DFT results

Ag$_{4}$AlCa$_{2}$Zn$_{3}$ [P-4m2, No. 115], neutral vacancy on the silver sublattice (site 2 of 3), 30-atom host supercell by DFT-r2SCAN (remark: doubtful) => near-Fermi-level density of states (DOS, window half-width ≈ 0.4 eV) 0.403 states/eV per atom
Bi$_{2}$O$_{2}$Te [I4/mmm, No. 139], oxygen-site hydrogen, H doping level: 10% by DFT-r2SCAN (remark: doubtful: this method may have relaxed the cell to another structure than the given one) => near-Fermi-level density of states (DOS, window half-width ≈ 0.4 eV) 0.181 states/eV per atom
Cu3SbSe4 [Pmn21], neutral Cu vacancy (site 2 of 2), 32-atom cell by DFT-r2SCAN => near-Fermi-level density of states (DOS, window half-width ≈ 0.4 eV) 0.338 states/eV per atom
Al$_{2}$Mn [Cmcm, No. 63], aluminum-site lead (next to 6 Al and 6 Mn), 1 of 24 replaced by r²SCAN+rVV10 (remark: not the ground state) => near-Fermi-level density of states (DOS, window half-width ≈ 0.4 eV) 0.453 states/eV per atom, degree of spin polarisation around E$_{F}$ -24.79 %, M$_{tot}$ per cell 29.33 μ_B, largest atomic spin magnetic moment 2.921 μ_B
Al$_{3}$Nb$_{3}$Pd$_{2}$ [P-62m, No. 189] by mBEEF => near-Fermi-level density of states (DOS, window half-width ≈ 0.4 eV) 0.555 states/eV per atom
Mo$_{4}$Ta$_{3}$Ti [P4/mmm, No. 123], tantalum-site zirconium (site 2 of 3), 1 of 12 replaced by DFT-HSE06 => near-Fermi-level density of states (DOS, window half-width ≈ 0.4 eV) 0.896 states/eV per atom
Cu$_{3}$S$_{4}$Sb [P-43m, No. 215], antimony-site tungsten, 1 of 4 replaced by DFT-r2SCAN => near-Fermi-level density of states (DOS, window half-width ≈ 0.4 eV) 0.245 states/eV per atom
BaLaTe$_{2}$ [R3m, No. 160] by HISS => near-Fermi-level density of states (DOS, window half-width ≈ 0.4 eV) 0.477 states/eV per atom
MoSe$_{3}$TeTi [P3m1, No. 156], selenium-site sulfur (site 2 of 3), 1 of 12 replaced by rVV10 => near-Fermi-level density of states (DOS, window half-width ≈ 0.4 eV) 0.402 states/eV per atom
AlHf$_{3}$N [Cmcm, No. 63] by DFT (LDA) => near-Fermi-level density of states (DOS, window half-width ≈ 0.4 eV) 0.529 states/eV per atom
La$_{4}$NiPd$_{3}$Zn$_{2}$ [Cm, No. 8] by DFT-PBEsol => near-Fermi-level density of states (DOS, window half-width ≈ 0.4 eV) 0.758 states/eV per atom, Hill-averaged shear modulus G$_{H}$ 22.83 GPa, isotropic Young's modulus in the Voigt–Reuss–Hill (VRH) scheme 62.79 GPa, max. Γ phonon freq. (computed cell) 183.5 1/cm, mixing enthalpy with respect to Immm La$_{2}$Ni$_{2}$Zn and Immm La$_{2}$Pd$_{2}$Zn 4.166 meV atom⁻¹, Poisson's ratio (Voigt–Reuss–Hill average) 0.375
CoNiSi$_{4}$ [Pmmn, No. 59], cobalt-site aluminum, 1 of 4 replaced by WC => near-Fermi-level density of states (DOS, window half-width ≈ 0.4 eV) 0.321 states/eV per atom
rock-salt ThC [Fm-3m], P substituting for C, 1 in 16 by DFT-PBEsol => near-Fermi-level density of states (DOS, window half-width ≈ 0.4 eV) 0.522 states/eV per atom
V5MoSi2 [P-4m2] by r²SCAN+rVV10 => near-Fermi-level density of states (DOS, window half-width ≈ 0.4 eV) 1.013 states/eV per atom
Zr2GaN [P63/mmc], neutral Ga vacancy, 32-atom cell by DFT-PBEsol => near-Fermi-level density of states (DOS, window half-width ≈ 0.4 eV) 0.426 states/eV per atom
alpha-Ta2C [P-3m1] by rev-vdW-DF2 => near-Fermi-level density of states (DOS, window half-width ≈ 0.4 eV) 0.276 states/eV per atom
GeNb$_{8}$ [Fmmm, No. 69], neutral vacancy on the niobium sublattice (next to 2 Ge and 12 Nb), 36-atom host supercell by DFT-HSE06 => near-Fermi-level density of states (DOS, window half-width ≈ 0.4 eV) 0.741 states/eV per atom
O$_{3}$Pu$_{2}$ [P-3m1, No. 164], neutral vacancy on the oxygen sublattice (4-fold site), 30-atom host supercell by DFT-PBEsol (remark: doubtful) => near-Fermi-level density of states (DOS, window half-width ≈ 0.4 eV) 1.766 states/eV per atom, degree of spin polarisation around E$_{F}$ 99.46 %
Ag$_{3}$SbTe$_{4}$ [C2/m, No. 12], neutral vacancy on the tellurium sublattice (next to 5 Ag and 1 Sb), 24-atom host supercell by DFT-PBEsol => near-Fermi-level density of states (DOS, window half-width ≈ 0.4 eV) 0.432 states/eV per atom
hexagonal B$_{2}$Nb, neutral hydrogen interstitial defect, 24-atom host supercell by optB88-vdW => near-Fermi-level density of states (DOS, window half-width ≈ 0.4 eV) 0.331 states/eV per atom
Ag$_{4}$CoFeSc$_{6}$ [Amm2, No. 38] by DFT-PBEsol => near-Fermi-level density of states (DOS, window half-width ≈ 0.4 eV) 0.774 states/eV per atom, mixing enthalpy with respect to Cmmm Sc$_{3}$CoAg$_{2}$ and Cmmm Sc$_{3}$FeAg$_{2}$ 0.188 meV atom⁻¹
ordered Sn$_{0.5}$Ge$_{0.25}$Si$_{0.25}$ [Cm, No. 8] by DFT-r2SCAN (remark: doubtful: the average over energy may be far from the value at the Fermi level itself, and can even change the other way) => near-Fermi-level density of states (DOS, window half-width ≈ 0.4 eV) 0.042 states/eV per atom
Hf$_{5}$Si$_{3}$ [P6$_{3}$/mcm, No. 193] by DFT-HSE06 => near-Fermi-level density of states (DOS, window half-width ≈ 0.4 eV) 0.363 states/eV per atom
CSi$_{7}$Sn$_{8}$ [P1, No. 1] by DFT-PBEsol => near-Fermi-level density of states (DOS, window half-width ≈ 0.4 eV) 0.184 states/eV per atom